{"formula": "orthorhombic AgTeTl", "sg": "Pnma, No. 62", "case": "(001) facet", "xc": "r2SCAN", "remark": "perhaps lowered by a distortion", "surface energy σ [J/m²]": 0.3}
{"formula": "tetragonal GeP4SiZn2", "sg": "I-4, No. 82", "xc": "AFQMC on cohesion (with the RPA's size correction)", "atomisation energy per atom calculated with AFQMC [eV/atom]": 3.529, "correlation share of E_coh [%]": 50}
{"formula": "Li2VF6", "sg": "P42/mnm", "xc": "r²SCAN+U", "E_form [eV/atom]": -3.1}
{"formula": "rhombohedral CoV8", "sg": "R-3, No. 148", "xc": "r2SCAN", "crystal density [g/cc]": 6.73, "energy above the convex hull of competing phases [meV atom⁻¹]": 20, "atomisation energy per atom [eV/atom]": 4.73, "N(EF) [per eV per atom]": 1.06}
{"formula": "C2ONSF", "sg": "Pca21", "xc": "G0W0 from r²SCAN", "calculated min. direct gap (G0W0, incl. SOC) [eV]": 6.84, "calculated difference between the direct and fundamental band gaps (G0W0+SOC) [eV]": 0.00}
{"formula": "half-Heusler GeInLi", "xc": "r2SCAN", "bulk modulus [GPa]": 50}
{"formula": "cubic As12NaNi4", "sg": "Im-3, No. 204", "xc": "r2SCAN", "average volume per atom [Å³/atom]": 17}
{"formula": "Li2CeAs2", "sg": "P-3m1", "xc": "r2SCAN", "net spin moment [Bohr magnetons per atom]": 0.0}
{"formula": "TiRu5Si4", "sg": "R-3m", "xc": "r2SCAN", "calculated energy band gap [eV]": 0.0}
{"formula": "tetragonal AuInSe2", "sg": "I-42m, No. 121", "xc": "HSEsol", "average volume per atom [Å³/atom]": 28}
{"formula": "tetragonal Ga4Sb2SnTe", "sg": "I-42m, No. 121", "xc": "HSE06, with r²SCAN's spin-orbit correction", "calculated absorber band gap in the cell [eV]": 0.60}
{"formula": "trigonal MoNiP8", "sg": "P-31c, No. 163", "case": "(11-20) facet, spin polarisation off", "xc": "r2SCAN", "workfunction [eV]": 4.8}